Simulation summary

IrCo3Al4 (P4/mmm) was studied in r2SCAN, where its B_0 equals 211 GPa.

Fe2Co3Pd2 (C2/m) was studied in PBEsol, where its cell parameter a equals 8.139 Å, its unit-cell parameter b equals 3.634 Å, its cell parameter along the c axis equals 5.752 Å, its density equals 9.892 g/cm³, its ⟨d_NN⟩ equals 2.498 Å and its lattice angle β of the conventional cell equals 98.39 degrees.

MnPt3Ni12 (P4/mmm) was studied in r2SCAN+rVV10, where its mean density of states in a window of roughly ±0.4 eV centred on E_F equals 0.983 states/eV per atom, its spin polarization around the Fermi energy equals -65.15 % and its maximum site-projected spin moment equals 3.670 Bohr magnetons.

Sr4Sb2Se (I4/mmm) was studied in vdW-DF2, where its enthalpy of formation equals -1.23 eV per atom.